Computed values

At the r2SCAN+rVV10+SOC level, a neutral Sb vacancy (4-fold site) in Ca2Pd4InSb3 in P-4m2 (30-atom cell, from the pure elements) (remark: doubtful: it includes the strain energy of another functional's geometry) shows a formation energy of 2.16 eV. According to HSE06, CsRbNaAs in P63mc has a computed band gap of 0.71 eV. According to optPBE-vdW, Sn substituting for Ge in ScNi9Ge2 in P4/mmm (1 in 8) has a density of states within about 0.4 eV of the Fermi level of 0.795 states/eV per atom. According to r2SCAN, ZnBaOS in Cmc2_1, no. 36 has a computed band gap of 2.92 eV. When ZnBaOS (orthorhombic) is measured, the band gap is 3.9 eV. At the HSE06 level, the TaScO4 (100) surface in Pmn2_1, no. 31 (7.8 Å thin film) shows an ionization energy of 8.44 eV. At the r2SCAN level, the (100) surface of Pb3CdS4 in Imm2 (10.1 Å film) shows a surface energy of 0.50 J/m². According to PBEsol, Sn2Si3C2Ge3 in C2, no. 5 has a density of states within about 0.4 eV of the Fermi level of 0.126 states/eV per atom. According to HSE06, a substitutional rhodium dopant in α-Sn (substitution level 1/32) has a density of states within about 0.4 eV of the Fermi level of 0.191 states/eV per atom.